First-principles data

Q: What does DFT-r2SCAN give for AgO12Pd7 [P2/m]?
A: The magnetic moment per atom is 0.01 μB per atom.

Task: estimate the DFT-r2SCAN result for BO4V [I-4].
Answer: theoretical minimum vertical gap between the valence and conduction bands 3.31 eV

Task: estimate the r2SCAN+rVV10 result for Na2PtSi [I4/mmm].
Answer: mass density 3.35 g/cm3, energy above the convex hull of competing phases 493 meV atom⁻¹, cohesion energy 3.25 eV per atom and Fermi-level density of states 0.45 per eV per atom

Task: estimate the DFT-r2SCAN result for Bi2O11S3 [Cc].
Answer: elastic shear modulus 25 GPa and modulus of elasticity 61 GPa

Q: What does DFT-r2SCAN give for Cu2NaSi2 [I4/mmm]?
A: The formation energy per atom is -0.04 eV per atom.

Q: What does DFT-r2SCAN give for VFe7Co4 [Immm]?
A: The mass density is 8.09 g/cm3, the energy above the convex hull of competing phases is 31 meV atom⁻¹, the cohesion energy is 4.84 eV per atom and the Fermi-level density of states is 0.34 per eV per atom.

Task: estimate the DFT-HSE06 result for La2Se4Sr [I-42d].
Answer: theoretical minimum vertical gap between the valence and conduction bands 2.66 eV

Q: What does r2SCAN+rVV10 give for BaNiO2 [Pnma]?
A: The bulk modulus B_0 is 89 GPa.